Calculated properties

Formula; Method; Remark; E_ads relative to the isolated atom, incorporated or surface-restructured configuration [eV]
single Zr adatom at a close-packed step on vicinal Cu(100); r2SCAN+rVV10; "this method missed its lab check on metal adatoms; one such structure, met by chance"; -5.467
single Ru adatom at a close-packed step on vicinal Au(100); r2SCAN+rVV10; "this method missed its lab check on metal adatoms; probably depends on the cell's size; one such structure, met by chance"; -4.645